Formula, Symmetry, Case, Method, Remark, Result
cubic Ag2O, Pn-3m, "(111) surface, 5.6 Å film", DFT-PBE, -, electron affinity 4.72 eV
ThAu2Al2, P4/nmm, "neutral Th vacancy, 30-atom cell", DFT-PBEsol, -, density of states within about 0.4 eV of the Fermi level 0.486 states/eV per atom
HfTiN2, Pmmn, -, DFT (LDA), -, density of states within about 0.4 eV of the Fermi level 0.355 states/eV per atom
CuAl2-type chromium diantimonide, -, "(1 0 1) slab, 4.3 Å thick film", DFT-PBE, -, surface energy 0.40 J/m²
TaRu, R-3m, "(11-20) slab, 5.8 Å thick film", DFT-PBEsol, -, surface energy 2.53 J/m²
BaSrSbVO6, F-43m, -, DFT-PBE, -, largest spin moment on one atom 1.787 μB
ZrTiRe4, P6_3mc, -, DFT-PBEsol, -, bulk modulus 273 GPa
In2SiGeO7, Imma, -, DFT-PBE, -, mean distance from Si to its 6 nearest neighbours 1.812 Å
Mg3CdZn2O6, P3m1, "Ag substituting for Mg (site 3 of 3), 1 in 9", DFT-PBE, "doubtful: the moment doesn't fit the electron count, so bands are partly filled on this k-mesh", net spin moment of the cell 0.823 μB; largest spin moment on one atom 0.279 μB
awaruite (Ni3Fe), -, "neutral Fe vacancy defect (Vac_Fe), 32 atoms/cell", DFT (LDA), -, spin polarisation near the Fermi level -44.11 %; net spin moment of the cell 33.45 μB; largest spin moment on one atom 2.699 μB
niobium arsenide, I4_1md, "Zr-for-Nb substitution (Zr_Nb), 10% Zr substitution", DFT-PBE, -, lattice constant a 3.488 Å; lattice constant c 11.82 Å; mean distance from the doped site to its 6 nearest neighbours 2.687 Å; change in volume per atom 1.439 %
AuCuSn2, P3m1, "In-for-Sn substitution (In_Sn) (site 1 of 6), 5.56% In substitution", PBE+D3(BJ), -, density of states within about 0.4 eV of the Fermi level 0.327 states/eV per atom
SiGe7, P-43m, -, DFT (LDA), -, volume 21.9 Å³ per atom
MgZnSnO4, Pmc2_1, -, PBE+D3(BJ), -, mean electron effective mass 0.25 electron masses
indium(III) antimonide, -, "neutral Sb-on-In antisite defect (Sb_In), Sb-rich environment, 32 atoms per supercell", DFT (r2SCAN), doubtful, formation energy 1.24 eV
fluorite-type CoSi2, Fm-3m, "(111) surface, 12.2 Å film", DFT-PBEsol, doubtful: it includes the strain energy of another functional's geometry, surface energy 1.75 J/m²